Calculations on interstitial Ru in wurtzite GaN in P63mc (charge +1, spin 1/2, about Cs symmetry, nucleus: Ga with 4 N at 1.90 to 1.94 Å, 4.2 Å from the atom with the most spin) with PBEsol on HSE06 geometries (remark: this charge is never the stable one; the isotropic part lacks core polarization) yield an isotropic ⁶⁹Ga hyperfine coupling a of 271 MHz and an axial ⁶⁹Ga hyperfine coupling b (A∥ = a + 2b) of 11.7 MHz.
Calculations on a Si-on-Ga substitution paired with a Zn-on-Ga substitution in beta-gallium oxide (charge +1, spin 1/2, on the Ga site with 4 O at a mean 1.84 Å and the Ga site with 4 O at a mean 1.84 Å, about C1 symmetry, nucleus: Ga with 4 O at 1.82 to 1.87 Å, 3.26 Å from the atom with the most spin) with DD-PBE0 on HSE06 geometries (remark: the isotropic part lacks core polarization) yield an isotropic ⁶⁹Ga hyperfine coupling a of -26.3 MHz and an axial ⁶⁹Ga hyperfine coupling b (A∥ = a + 2b) of 0.50 MHz.